Computed values

| Crystal | Symmetry | Functional | Remark | Formation energy [eV per atom] |
|---|---|---|---|---|
| orthorhombic Mg$_{3}$NbN$_{3}$ | Cmcm, no. 63 | PET-OMat-S (machine-learned potential) | - | -0.75 |
| rhombohedral InSb$_{3}$SeTe$_{5}$ | R3m, no. 160 | r2SCAN+D3(BJ) | - | -0.23 |
| orthorhombic Cd$_{3}$SnSe$_{2}$Te$_{2}$ | Fmm2, no. 42 | MACE-MPA-0 (machine-learned potential) | - | -0.38 |
| orthorhombic Ti$_{2}$Pb | Cmcm, no. 63 | HSE06 | doubtful: it relaxed to a cell whose proportions differ from the given one's by over 8% | -0.07 |
| tetragonal MgNi2AuN | P4/mmm | r2SCAN+rVV10 | - | -0.30 |
| trigonal CaZn$_{3}$SSe$_{3}$ | P3m1, no. 156 | optB88-vdW | - | -1.01 |
| Mo2RhPt | Pmmm | BEEF-vdW | - | -0.21 |
| monoclinic NaCu$_{2}$PSeS$_{3}$ | Cm, no. 8 | PBEsol | - | -0.46 |
| tetragonal CuIn$_{4}$AlS$_{8}$ | P$\bar{4}$2m, no. 111 | PET-OMat-S (machine-learned potential) | - | -0.63 |
| rhombohedral LuScSe$_{2}$ | R3m, no. 160 | r2SCAN+SOC | - | -1.81 |
| Sr2CuAuO4 | P4/mmm | PBEsol | - | -1.64 |
| monoclinic Zn$_{2}$SeS | Cm, no. 8 | PBEsol | - | -0.74 |